Calculated properties

V11Mo [Immm] (+1.5% uniaxial strain along [010], other dimensions held) was studied in SevenNet-l3i5 (machine-learned potential), where its ΔE vs. the undeformed cell equals 2.375 meV/atom and its uniaxial stress (+ tensile, − compressive) equals 3.671 GPa. trigonal intermetallic IrCu4Ag [P3m1, No. 156] (under uniaxial strain of +3% in the [11-20] direction) was studied in HISS, where its ΔE vs. the undeformed cell equals 4.207 meV/atom and its uniaxial stress (+ tensile, − compressive) equals 4.234 GPa. rhombohedral CdHg2S2Se [R3m, No. 160] (biaxially strained by -0.75% in the (0001) plane) was studied in PET-OMAD-S (machine-learned potential), where its ΔE vs. the undeformed cell equals 0.802 meV/atom and its mean in-plane stress σ∥ (positive = tensile) equals -0.654 GPa. Within r²SCAN, cubic Hf4BC3 [Pm-3m, No. 221] (under uniaxial strain of +2.4% in the [111] direction) (remark: doubtful) is found to have a ΔE vs. the undeformed cell of 8.592 meV/atom. Within MACE-MPA-0 (machine-learned potential), tetragonal tantalum chromium tungsten nitride (Ta4CrW3N4) [I4mm, No. 107] ((001) in-plane biaxial strain of +3%, no out-of-plane cell relaxation) is found to have a ΔE vs. the undeformed cell of 44.14 meV/atom and a mean in-plane stress σ∥ (positive = tensile) of 17.96 GPa. Within SevenNet-l3i5 (machine-learned potential), tetragonal intermetallic FePt6Ni [P4/mmm, No. 123] (biaxially strained by +2% in the (001) plane) is found to have a ΔE vs. the undeformed cell of 8.259 meV/atom and a mean in-plane stress σ∥ (positive = tensile) of 4.268 GPa. delta-AuSn (under uniaxial strain of +1.5% in the [0001] direction) was studied in GGA-PBEsol (remark: doubtful), where its ΔE vs. the undeformed cell equals 2.132 meV/atom. W3Mo2 [Fmmm] (+1.5% uniaxial strain along [001]) was studied in r²SCAN (remark: doubtful), where its ΔE vs. the undeformed cell equals 3.953 meV/atom. Ag3AsO3 [R3c] (+1.5% biaxial strain in the (0001) plane) was studied in MACE-MPA-0+D3(BJ) (machine-learned potential), where its ΔE vs. the undeformed cell equals 1.794 meV/atom and its mean in-plane stress σ∥ (positive = tensile) equals 1.294 GPa. Within SevenNet-0 (machine-learned potential), NaFeF3 [Cmcm] (-2% uniaxial strain along [010]) is found to have a ΔE vs. the undeformed cell of 0.891 meV/atom and a uniaxial stress (+ tensile, − compressive) of -1.159 GPa. Within MACE-MPA-0+D3(BJ) (machine-learned potential), orthorhombic TiBr2I2 [Cmmm, No. 65] (strained +3.6% in shear between [001] and [100]) (remark: doubtful: it relaxed to a cell whose proportions differ from the given one's by over 8%) is found to have a ΔE vs. the undeformed cell of 1.020 meV/atom and a shear component of the stress tensor of 0.287 GPa. α-PbO2-type MgH2 (under uniaxial strain of +1.6% in the [010] direction) was studied in MACE-MPA-0 (machine-learned potential), where its ΔE vs. the undeformed cell equals 0.552 meV/atom and its uniaxial stress (+ tensile, − compressive) equals 1.088 GPa. Within MACE-MPA-0 (machine-learned potential), Ru3Ir4Co [Amm2] (+3% uniaxial strain along [100]) is found to have a ΔE vs. the undeformed cell of 16.08 meV/atom and a uniaxial stress (+ tensile, − compressive) of 12.39 GPa. chalcopyrite AgAlS2 (strained +1.5% in shear between [110] and [001]) was studied in PET-OMAD-S (machine-learned potential), where its ΔE vs. the undeformed cell equals 0.326 meV/atom and its shear component of the stress tensor equals 0.332 GPa. Within r²SCAN, cubic Mg2GeSe4 [Fd-3m, No. 227] ((001) in-plane biaxial strain of +1.5%, no out-of-plane cell relaxation) is found to have a ΔE vs. the undeformed cell of 4.173 meV/atom and a mean in-plane stress σ∥ (positive = tensile) of 1.930 GPa. trigonal silver tin antimonide (AgSnSb) [P3m1, No. 156] (biaxially strained by +1% in the (0001) plane) was studied in PET-OMAD-S (machine-learned potential), where its ΔE vs. the undeformed cell equals 0.190 meV/atom and its mean in-plane stress σ∥ (positive = tensile) equals 0.119 GPa. trigonal intermetallic NbWMn4 [P-3m1, No. 164] (biaxially strained by +3% in the (0001) plane) was studied in PET-MAD-S 1.6 (machine-learned potential), where its ΔE vs. the undeformed cell equals 20.07 meV/atom and its mean in-plane stress σ∥ (positive = tensile) equals 7.845 GPa. Within SevenNet-l3i5 (machine-learned potential), Pt2AuCu2Pd3 [C2/m] (+1.2% uniaxial strain along [010]) is found to have a ΔE vs. the undeformed cell of 0.453 meV/atom and a uniaxial stress (+ tensile, − compressive) of 0.821 GPa. Within rev-vdW-DF2, trigonal titanium tin platinum sulfide (Ti2SnPtS8) [P3m1, No. 156] (biaxially strained by -0.8% in the (0001) plane) is found to have a ΔE vs. the undeformed cell of 1.380 meV/atom and a mean in-plane stress σ∥ (positive = tensile) of -1.370 GPa. MgAl2GeO6 [P-3m1] (-0.8% biaxial strain in the (0001) plane) was studied in rev-vdW-DF2, where its ΔE vs. the undeformed cell equals 1.755 meV/atom and its mean in-plane stress σ∥ (positive = tensile) equals -3.072 GPa. In2Ga3AlAs6 [C222] (+3% biaxial strain in the (001) plane, other dimensions held) was studied in HSE (remark: doubtful: two programs disagree under PBEsol), where its ΔE vs. the undeformed cell equals 19.05 meV/atom. Within r²SCAN, tetragonal intermetallic Sc4Au3Cu [P4/mmm, No. 123] ((001) in-plane biaxial strain of +1.5%, no out-of-plane cell relaxation) (remark: doubtful) is found to have a ΔE vs. the undeformed cell of 6.022 meV/atom. trigonal intermetallic Ru5RhPt2 [P3m1, No. 156] (under uniaxial strain of +2.25% in the [11-20] direction, other dimensions fixed) was studied in PET-OMAD-S (machine-learned potential), where its ΔE vs. the undeformed cell equals 10.56 meV/atom and its uniaxial stress (+ tensile, − compressive) equals 10.42 GPa. Within EAM (force field), orthorhombic intermetallic TiCoPtAl [Pmma, No. 51] (under uniaxial strain of +0.75% in the [010] direction) is found to have a ΔE vs. the undeformed cell of 0.209 meV/atom and a uniaxial stress (+ tensile, − compressive) of 0.618 GPa. monoclinic GaAl3As2P2 [Pm, No. 6] (under uniaxial strain of -4.5% in the [010] direction) was studied in GGA-PBEsol, where its ΔE vs. the undeformed cell equals 17.28 meV/atom and its uniaxial stress (+ tensile, − compressive) equals -5.820 GPa. rhombohedral Ga3AlBSb5 [R3m, No. 160] (biaxially strained by +3% in the (0001) plane) was studied in PET-OMat-S (machine-learned potential), where its ΔE vs. the undeformed cell equals 15.74 meV/atom and its mean in-plane stress σ∥ (positive = tensile) equals 2.929 GPa. Within PET-MAD-S 1.6 (machine-learned potential), trigonal indium gallium aluminum nitride (InGa3Al4N8) [P3m1, No. 156] (under uniaxial strain of +2.25% in the [0001] direction, other dimensions fixed) is found to have a ΔE vs. the undeformed cell of 6.705 meV/atom and a uniaxial stress (+ tensile, − compressive) of 8.281 GPa. trigonal BaSi2 [P-3m1] (+0.75% biaxial strain in the (11-20) plane) was studied in PET-OMat-S (machine-learned potential), where its ΔE vs. the undeformed cell equals 0.737 meV/atom and its mean in-plane stress σ∥ (positive = tensile) equals 0.623 GPa. Within SevenNet-l3i5 (machine-learned potential), orthorhombic barium strontium rhodium hydride (BaSrRhH5) [Imm2, No. 44] (under uniaxial strain of -2.4% in the [100] direction) is found to have a ΔE vs. the undeformed cell of 1.211 meV/atom and a uniaxial stress (+ tensile, − compressive) of -1.055 GPa. Within rVV10, triclinic C10H14O4Pt [P-1, No. 2] (biaxially strained by -1.6% in the (001) plane) is found to have a ΔE vs. the undeformed cell of 0.497 meV/atom and a mean in-plane stress σ∥ (positive = tensile) of -0.543 GPa. Within SevenNet-l3i5 (machine-learned potential), Ga4P2AsSb [P3m1] (+1.5% biaxial strain in the (0001) plane) is found to have a ΔE vs. the undeformed cell of 3.905 meV/atom and a mean in-plane stress σ∥ (positive = tensile) of 1.717 GPa. Within MACE-MPA-0 (machine-learned potential), Sc5Pt4Sn [P4/mmm] (+1.6% uniaxial strain along [100]) is found to have a ΔE vs. the undeformed cell of 0.873 meV/atom and a uniaxial stress (+ tensile, − compressive) of 0.944 GPa.